Computed values

Formula	System	Method	Remark	Result
CH3C(O)CHC(CH2)O elimination step Cu(CH3C(O)CHC(CH2)O)* ⟶ Cu* + CH3C(O)CHC(CH2)O* on an η2-CuAl(001) slab with mixed Al/Cu termination (lattice axes b < c < a)	-	r2SCAN+rVV10//rev-vdW-DF2	this method puts whole depositions too far uphill	reaction energy for separately adsorbed reactants and products 0.18 eV
*CCF3 → *CCF2 + *F over Ir(100)	-	r2SCAN+rVV10//rev-vdW-DF2	not checked against measurements	reaction energy for separately adsorbed reactants and products 0.21 eV
the reaction N2H4* → NH2NH* + H* on Rh(211) precovered with 2.8 CH2CHCH2 per nm²	1.07 nm² cell	r2SCAN+rVV10//rev-vdW-DF2	not checked against measurements; the layer rearranges into a higher form than its reference, and a lower one may exist; the slab's lower magnetic state isn't used	reaction energy for separately adsorbed reactants and products -0.28 eV
SiH2F2* → SiH2F* + F* on Si/Ti-terminated Ti5Si3(0001)	-	optB88-vdW//rev-vdW-DF2	not checked against measurements; the program warned about an electronic state	reaction energy for separately adsorbed reactants and products -1.01 eV
CH3CH2OH* → CH3CHOH* + H* on acac-precovered Ru(0001) (2.5 acac/nm²)	1.59 nm² cell, acac: acetylacetonate	rev-vdW-DF2	not checked against measurements	reaction energy for separately adsorbed reactants and products 0.07 eV
reaction Ni(tmeda)Cl* → NiCl* + tmeda* on Ni/Si-terminated NiSi(010) (axes b < a < c)	tmeda: tetramethylethylenediamine	r2SCAN+rVV10//rev-vdW-DF2	this method puts whole depositions too far uphill	reaction energy for separately adsorbed reactants and products -0.33 eV
surface reaction SiH4_ads + I_ads → SiH3_ads + HI_ads on Si-terminated Mo5Si3(110)	-	optB88-vdW//rev-vdW-DF2	not checked against measurements	reaction energy for separately adsorbed reactants and products 1.27 eV
Br-terminated Si(100)-(2×1), one Br per dimer atom	etch step (*Si)2SiBr2 + Br(g) → (*Si)SiBr3 + *Si• (Br• breaking the Si-Si back bond; once the site has reacted with 1 Br2), 1.18 nm² surface cell	rev-vdW-DF2//r2SCAN+rVV10	not checked against measurements; includes the strain of a crowded layer; one ligand starts as a bridge to another atom; other bonds change too; without the halogen atom's spin-orbit coupling	reaction energy relative to the separated reactants -1.24 eV
reaction Co(tmeda)(C2H5)Cl* → Co(tmeda)(C2H4)Cl* + H* on Co(0001)	tmeda: tetramethylethylenediamine	optB88-vdW//rev-vdW-DF2	this method puts whole depositions too far uphill; a bond is so stretched that an adsorbate may be little more than its pieces	reaction energy for separately adsorbed reactants and products -0.50 eV
reaction Ni(tmeda)* → Ni* + tmeda* on Al-terminated NiAl(100)	tmeda: tetramethylethylenediamine	r2SCAN+rVV10//rev-vdW-DF2	this method puts whole depositions too far uphill	reaction energy for separately adsorbed reactants and products 0.38 eV
bare GaAs(110)	etch step *AsH2 + *AsH → *As + AsH3(g) (AsH3 forming from AsH2 and a neighbouring AsH; once the site has reacted with 3 HCl), 1.35 nm² cell	rev-vdW-DF2//r2SCAN+rVV10	not checked against measurements; other bonds change too; the initial surface may have a lower form	reaction energy (to the separated products, at the best site found) 0.46 eV
reaction Mo(C6H6)2* + O* → Mo(cyclo[CCHCHCHCHCH])(C6H6)* + OH* on Mo(321)	-	rev-vdW-DF2	this method puts whole depositions too far uphill; an adsorbate's ring lies on the surface, and has nearly left its metal	reaction energy for separately adsorbed reactants and products 0.07 eV
the reaction CH3CH2CH* → CH3CH2C* + H* on Al/Cu-terminated θ-CuAl2(101)	-	optB88-vdW//rev-vdW-DF2	not checked against measurements	reaction energy for separately adsorbed reactants and products 0.41 eV
(101)-oriented α-cristobalite SiO2 with 4.9 single surface silanol groups per square nanometer	etch step (*O)3SiF + HCl(g) + NH3(g) → (*O)2SiClF + *OH + NH3(g) (HCl breaking the Si-O back bond, with NH3 as the proton's relay), 1.63 nm² surface cell	HSE06-D3(BJ)//r2SCAN+rVV10 with a CCSD(T) cluster correction	not checked against measurements	ΔE (separated reactants → separated products) 0.82 eV
dissociation of adsorbed NH2 into NH* and H* on Al-terminated Ni2Al3(10-11)	-	rev-vdW-DF2	not checked against measurements	reaction energy for separately adsorbed reactants and products -0.05 eV
dissociation of adsorbed Al(CH3CH(CH2)CH3)Br2 into adsorbed AlBr2 and adsorbed CH3CH(CH2)CH3 on Al-terminated D023-ZrAl3(110)	-	RPBE//rev-vdW-DF2	this method puts whole depositions too far uphill	reaction energy for separately adsorbed reactants and products 0.05 eV
the reaction AlH3F* → AlH2F* + H* on Al/Ru-terminated RuAl(110)	-	RPBE//rev-vdW-DF2	this method puts whole depositions too far uphill	reaction energy for separately adsorbed reactants and products -1.07 eV
(0001) face of beta-Si3N4 bearing 6.0 fluorine atoms and 6.0 NH per square nanometer	etch step (*N)2(*NH)SiF + Cl(g) → (*N)2SiClF + *NH• (Cl• breaking the Si-N back bond (to *NH), from the Si side), 1.50 nm² surface cell	HSE06-D3(BJ)//r2SCAN+rVV10 with a CCSD(T) cluster correction	not checked against measurements; other bonds change too; without the halogen atom's spin-orbit coupling	reaction energy relative to the separated reactants 4.00 eV